{"compound": "LuGa(BO3)2", "space_group": "R-3", "method": "derived from a search for surface states (r²SCAN)", "fraction of the bulk semilocal band gap retained at the surface [%]": 85}
{"compound": "rhombohedral GaPSZn", "space_group": "#160", "method": "derived from a search for surface states (r²SCAN+rVV10)", "fraction of the bulk semilocal band gap retained at the surface [%]": 91}
{"compound": "rhombohedral O₆Sn₃W", "space_group": "#148", "method": "derived from a search for surface states (r²SCAN)", "remark": "a learned potential puts a cut that couldn't be used 0.21 J/m² lower", "fraction of the bulk semilocal band gap retained at the surface [%]": 100}
{"compound": "cubic AcAlO₃", "space_group": "#221", "method": "derived from a search for surface states (r²SCAN)", "remark": "may differ on a face or cut of like energy", "fraction of the bulk semilocal band gap retained at the surface [%]": 97}